Simulation summary

When an In atom (bonded to 6 O at 2.09 to 2.35 Å) in amorphous InGaO_x (In/Ga = 3/1) (no defects, quench #3) is calculated with LAK on r²SCAN geometries (remark: such values missed their lab check, which had only other elements; a learned potential made the glass), the ¹¹⁵In NMR quadrupolar coupling parameter C_Q is 166 MHz.
We ran r²SCAN on r²SCAN+rVV10 geometries on a freestanding anatase (I41/amd) TiO2 (112) slab with 6 cation layers (surface loading of 1 NH3 for every 29 Å² of each face) (remark: not checked against measurements; sensitive to the arrangement of H) and found that its magnitude of the vacuum-level step across the film is 0.01 eV.
We ran r²SCAN+rVV10 on wurtzite AlN doped with Si (6.25% of cation sites), charge-compensated by cation vacancies (2.08% of cation sites) ((0001) film, equibiaxial strain +3%, one SQS realization (Al44Si3N48), single polarization domain) (remark: not checked against measurements) and found that its elastic tensor component C11 is 342 GPa, its elastic tensor component C12 is 94 GPa, its elastic tensor component C13 is 101 GPa, its elastic tensor component C33 is 285 GPa and its elastic tensor component C44 is 128 GPa.
We ran r²SCAN+rVV10//rev-vdW-DF2 on the reaction Al(C2H5)2(acac)* → Al(C2H5)(acac)* + C2H5* on Al/Rh-terminated RhAl(110) (acac: acetylacetonate) (remark: the same calculation in rev-vdW-DF2 missed its lab check; DFT didn't follow the whole path) and found that its reaction barrier measured from the adsorbed reactant is 0.28 eV and its energy of the activated complex relative to the reactant in the gas phase is -1.70 eV.